At the r2SCAN+rVV10 level, Ag2SnSe2 (C2/c) shows an Ag–Se nearest-neighbor distance of 2.54 Å and a Sn–Se nearest-neighbor distance of 2.86 Å. According to r2SCAN, Sr2UHfN4 (P2/m) has a Hf–N nearest-neighbor distance of 2.24 Å, a U–N nearest-neighbor distance of 2.30 Å and a Sr–N nearest-neighbor distance of 2.66 Å. At the r2SCAN level, Ce2AlGe6 (C2/m) shows a shortest Ge–Ge distance of 2.48 Å, an Al–Ge nearest-neighbor distance of 2.53 Å and a Ce–Ge nearest-neighbor distance of 3.13 Å. According to r2SCAN, Ag4Se2F (Cmcm) has an Ag–F nearest-neighbor distance of 2.56 Å and an Ag–Se nearest-neighbor distance of 2.58 Å. At the r2SCAN+rVV10 level, C14H18Cl2CrN2 (P-1) shows a H–C nearest-neighbor distance of 1.08 Å, a N–C nearest-neighbor distance of 1.35 Å, a N–Cr nearest-neighbor distance of 2.09 Å and a Cr–Cl nearest-neighbor distance of 2.34 Å. According to r2SCAN, Nb12Sn3Te (Pmmm) has a shortest Nb–Nb distance of 2.60 Å, a Nb–Te nearest-neighbor distance of 2.94 Å and a Nb–Sn nearest-neighbor distance of 2.95 Å. At the r2SCAN+rVV10 level, Ba3SrPt2 (C2/m) shows a Sr–Pt nearest-neighbor distance of 3.04 Å and a Ba–Pt nearest-neighbor distance of 3.06 Å. According to r2SCAN, Sc2Hf3NbN6 (C2/m) has a Hf–N nearest-neighbor distance of 2.19 Å, a Sc–N nearest-neighbor distance of 2.24 Å and a Nb–N nearest-neighbor distance of 2.28 Å. At the r2SCAN level, Cs2BaCeF8 (I-4m2) shows a Ce–F nearest-neighbor distance of 2.30 Å, a Ba–F nearest-neighbor distance of 2.73 Å and a Cs–F nearest-neighbor distance of 2.90 Å. At the r2SCAN level, BaPdSi2 (Cmcm) shows a Pd–Si nearest-neighbor distance of 2.43 Å, a shortest Si–Si distance of 2.48 Å and a Ba–Si nearest-neighbor distance of 3.32 Å. According to r2SCAN, Rb2Na2CmO4 (C2/m) has a nearest-neighbour distance d(Cm–O) of 2.14 Å, a Na–O nearest-neighbor distance of 2.23 Å and a Rb–O nearest-neighbor distance of 2.74 Å. At the r2SCAN+rVV10 level, K3NaCe2S6 (C2/m) shows a Ce–S nearest-neighbor distance of 2.74 Å, a Na–S nearest-neighbor distance of 2.92 Å and a K–S nearest-neighbor distance of 3.08 Å. At the r2SCAN+rVV10 level, Sr2CaGaO (P4/mmm) shows a Ca–O nearest-neighbor distance of 2.31 Å, a Sr–O nearest-neighbor distance of 2.60 Å and a Sr–Ga nearest-neighbor distance of 3.47 Å. At the r2SCAN level, Y2PdZn16 (R3m) shows a shortest Zn–Zn distance of 2.53 Å, a Pd–Zn nearest-neighbor distance of 2.61 Å, an Y–Zn nearest-neighbor distance of 3.05 Å and an Y–Pd nearest-neighbor distance of 3.08 Å. At the r2SCAN level, KSmP2S7 (P21/c) shows a P–S nearest-neighbor distance of 2.00 Å, a Sm–S nearest-neighbor distance of 2.84 Å and a K–S nearest-neighbor distance of 3.27 Å. At the r2SCAN level, Sc2ZnIn5 (Amm2) shows a shortest In–In distance of 3.03 Å, a Sc–In nearest-neighbor distance of 3.06 Å and a Zn–In nearest-neighbor distance of 3.10 Å. According to r2SCAN+rVV10, NpSeBr (Pmmn) has a Np–Br nearest-neighbor distance of 2.91 Å and a Np–Se nearest-neighbor distance of 2.92 Å. At the r2SCAN level, La6RuRhPt2 (R3) shows a La–Ru nearest-neighbor distance of 2.86 Å, a La–Pt nearest-neighbor distance of 2.94 Å and a La–Rh nearest-neighbor distance of 2.94 Å. At the r2SCAN+U level, Fe6O5F7 (P1) shows a Fe–O nearest-neighbor distance of 1.83 Å and a Fe–F nearest-neighbor distance of 1.96 Å. According to r2SCAN, CaY2Zn2 (P4/mbm) has a shortest Zn–Zn distance of 2.98 Å, an Y–Zn nearest-neighbor distance of 3.09 Å and a Ca–Zn nearest-neighbor distance of 3.24 Å. According to r2SCAN, V2Fe3Ge (P63/mmc) has a shortest Fe–Fe distance of 2.30 Å, a Fe–Ge nearest-neighbor distance of 2.44 Å and a V–Ge nearest-neighbor distance of 2.79 Å. At the r2SCAN level, K2MoI4O14 (C2/c) shows a Mo–O nearest-neighbor distance of 1.72 Å, an I–O nearest-neighbor distance of 1.79 Å and a K–O nearest-neighbor distance of 2.74 Å. According to r2SCAN, YAu2GaAl (P4/nmm) has an Au–Al nearest-neighbor distance of 2.44 Å, an Au–Ga nearest-neighbor distance of 2.59 Å and an Y–Au nearest-neighbor distance of 3.27 Å. According to r2SCAN, ScRu2 (Fd-3m) has a shortest Ru–Ru distance of 2.58 Å and a Sc–Ru nearest-neighbor distance of 3.02 Å.